DFT results

Task: estimate the r2SCAN with HSE06 band edges result for Mn on Mg's site in Cu2MgSiS4 in I-42m (in the growth that favours it most).
Answer: formation energy (charge 0, Fermi level at VBM) -0.01 eV

Task: estimate the r2SCAN result for Ba2PdIrO6 in I4/m.
Answer: magnitude of CQ(Ir) 380 MHz and highest-frequency Ir NQR line 190 MHz

Task: estimate the r2SCAN result for Pd3Au3Al2 in P-62m.
Answer: magnitude of CQ(Au) 113 MHz and highest-frequency Au NQR line 57.6 MHz

Task: estimate the r2SCAN + spin-orbit coupling result for Y2MnTe4 in Fd-3m.
Answer: anisotropy constant K 0.0042 MJ/m³ and E_MCA 0.0062 meV per magnetic atom

Task: estimate the r2SCAN+rVV10 shifted to the HSE06 gap result for C9H3BCl4F2N2 in P-1.
Answer: 589 nm refractive index 2.76

Task: estimate the r2SCAN + spin-orbit coupling result for triiron silicide in Immm.
Answer: orbital moment μL of Si for b-axis magnetisation -0.002 μ_B and Si orbital magnetic moment (spin quantization axis along c) -0.001 μ_B

Task: estimate the PBEsol result for pyrochlore Cd2Re2O7.
Answer: m_spin(Re) 0.00 μ_B

Q: What does r2SCAN + spin-orbit coupling give for CrPt4CuGa2 in P4/mmm?
A: The Cr orbital magnetic moment (spin quantization axis along c) is 0.052 μ_B and the orbital moment per Cr atom (M ∥ a) is 0.044 μ_B.

Q: What does r2SCAN with HSE06 band edges give for Mn on W's site in SrWON2 in P1 (site 1a at 0.1 0.16 0.61) (remark: further charges may be stable)?
A: The ε(1-/1+) − Ev is 0.48 eV.

Q: What does r2SCAN give for the 197Au Mössbauer spectrum of Mg2Ni2AuZn5 in P4/mbm?
A: The gold quadrupole splitting Δ is -0.36 mm/s, the main component Vzz of the EFG tensor at Au is -3.40 ×10²¹ V/m² and the quadrupole asymmetry parameter for gold is 0.00.

Task: estimate the r2SCAN result for SmRu2 in Fd-3m.
Answer: energy above the convex hull 23 meV per atom

Q: What does r2SCAN give for CaPt3Ga2 in P6/mmm?
A: The main component Vzz of the EFG tensor at Pt is -11.4 ×10²¹ V/m² and the quadrupole asymmetry parameter for platinum is 0.55.

Q: What does r2SCAN give for Sc4MnZn in P-1?
A: The Bader volume averaged over Mn sites is 29.2 Å3.

Task: estimate the r2SCAN + spin-orbit coupling result for Sr6InCr(BO3)6 in R-3.
Answer: anisotropy constant K 0.0002 MJ/m³ and E_MCA 0.0005 meV per magnetic atom

Q: What does r2SCAN+rVV10 give for CsYHgI6 in C2?
A: The main component Vzz of the EFG tensor at Hg is -26.8 ×10²¹ V/m², the quadrupole asymmetry parameter for mercury is 0.29, the magnitude of CQ(Hg) is 251 MHz and the highest-frequency Hg NQR line is 127 MHz.

Q: What does r2SCAN+rVV10 give for the Mössbauer hyperfine parameters of 197Au in AuTeBr8 in P-1?
A: The gold quadrupole splitting Δ is 0.46 mm/s, the main component Vzz of the EFG tensor at Au is 3.94 ×10²¹ V/m² and the quadrupole asymmetry parameter for gold is 0.75.

Task: estimate the r2SCAN + spin-orbit coupling result for p-type transport in BiInWO6 in P-31c.
Answer: (S²σ/τ)_max at T = 900 K subject to abs(S) ≥ 100 μV/K 22 ×10¹⁰ W/(m K² s)

Q: What does r2SCAN give for the Mössbauer hyperfine parameters of 193Ir in RhIrIn2 in Pmmm?
A: The iridium quadrupole splitting Δ is 1.51 mm/s, the main component Vzz of the EFG tensor at Ir is 9.79 ×10²¹ V/m² and the quadrupole asymmetry parameter for iridium is 0.02.

Task: estimate the r2SCAN+rVV10 with HSE06 band edges result for TaN(10-10) (P-62m) on CdTe(110) (F-43m) (remark: this method failed a lab check: a barrier's change between two metals on one substrate).
Answer: ΦBn 0.06 eV and ΦBp 1.23 eV

Task: estimate the r2SCAN + spin-orbit coupling result for CrAsTe in Pca21.
Answer: anisotropy constant K 0.057 MJ/m³ and E_MCA 0.023 meV per magnetic atom

Q: What does r2SCAN with HSE06 band edges give for a Li-on-Cd substitution in CsCdP3O9 in Pnma (optimal growth conditions for forming the defect) (remark: further charges may be stable)?
A: The defect formation energy E^f for a mid-gap Fermi level is 0.02 eV.

Q: What does r2SCAN give for a-Zr0.53Ni0.47 (remark: a learned potential made the glass; the density missed its lab check)?
A: The mean coordination by solid-angle shells is 12.157 and the mean bond length by solid-angle shells is 2.891 Å.

Task: estimate the DD-RSH-CAM result for a Sb monovacancy in cubic potassium cesium antimonide.
Answer: ε(1+/2+) − Ev 0.75 eV, Ec − ε(1+/2+) 1.37 eV, ε(0/1+) − Ev 2.10 eV and Ec − ε(0/1+) 0.01 eV

Task: estimate the r2SCAN result for AgMgPO4 in I-4.
Answer: O c-axis RMS displacement at 298 K 0.130 Å and rms displacement of O perpendicular to c at 298 K 0.114 Å